Computed values

Crystal  Space group  Theory  Remark  Heat of formation [eV per atom]
NbWS₂Te₂  P6̄m2  rSCAN  doubtful: it includes the strain energy of another functional's geometry  -0.6